Computed values

[DFT-r2SCAN] FePtNi3 [Cmcm]: calculated band gap Eg = 0.00 eV